Computed values

| formula | space group | system | method | remark | E − E(P63/mmc) [meV/atom] |
|---|---|---|---|---|---|
| CuSe | P6_3/mmc | relaxed from the NiAs structure type | MACE-MPA-0 (machine-learned potential) | doubtful: it includes the strain energy of another functional's geometry | 76.66 |
| rock-salt BN | - | - | LDA | doubtful: it includes the strain energy of another functional's geometry | 1655 |
| Sn | R-3 | - | PET-OMAD-S (machine-learned potential) | - | 23.65 |
| WC-type MoN | - | - | PET-OMAD-S (machine-learned potential) | - | 81.03 |
| MnSb | P6_3/mmc | starting from the wurtzite structure | r²SCAN | doubtful: it includes the strain energy of another functional's geometry | 142.5 |
| Na2Te | Pnma | - | LDA | doubtful: it includes the strain energy of another functional's geometry | -36.25 |
| Cs2Te | Fm-3m | - | PBEsol | - | -27.38 |
| CrSb | P63/mmc | started as wurtzite | PW91 | doubtful: it includes the strain energy of another functional's geometry | 293.1 |
| TiAs | Fm-3m | - | SCAN | doubtful: it includes the strain energy of another functional's geometry | 111.7 |
| HfN | P63/mmc | started as NiAs type | PBE | doubtful: it includes the strain energy of another functional's geometry | 320.7 |
| rhombohedral graphite (C) | - | - | LDA | - | 0.17 |
| InS | F-43m | - | PBE | doubtful: it includes the strain energy of another functional's geometry | 248.8 |
| rhombohedral TiBaO3 | R3m | - | PBEsol | - | -13.53 |
| 3C-SiC | - | - | PBE+D2 | doubtful: it includes the strain energy of another functional's geometry | -621.8 |
| gamma-CuBr | F-43m | zinc-blende starting geometry | GFN1-xTB (tight binding) | - | -133.6 |
| MoP | P6_3/mmc | relaxed from the NiAs structure type | PET-OMAD-S (machine-learned potential) | - | 43.78 |